Crystal	Space group	Case	Functional	Result
CoRu5	P-3m1	-1.5% biaxial strain in the (0001) plane	PBE	unit-cell parameter a 2.663 Å; lattice parameter c 25.47 Å; density 11.98 g/cm^3; ⟨dNN⟩ 2.607 Å; smallest first-neighbour distance of cobalt 2.565 Å; maximum first-shell bond length around cobalt 2.663 Å
BaO6SrTi2	P4mm	+1.6% biaxial strain in the (001) plane	PBE	unit-cell parameter a 5.700 Å; lattice parameter c 3.997 Å; density 5.328 g/cm^3; ⟨dNN⟩ 2.101 Å; smallest first-neighbour distance of oxygen 1.848 Å; maximum first-shell bond length around oxygen 2.019 Å
AlB3N4	Pmm2	-	PBE+D3(BJ)	unit-cell parameter a 2.640 Å; lattice parameter c 4.706 Å; density 2.417 g/cm^3; ⟨dNN⟩ 1.500 Å
MgO2Sn	Pm	at 2.5 GPa	PBE+D3(BJ)	unit-cell parameter a 4.820 Å; unit cell dimension b 3.423 Å; lattice parameter c 10.89 Å; density 4.856 g/cm^3; ⟨dNN⟩ 2.031 Å; smallest first-neighbour distance of oxygen 1.966 Å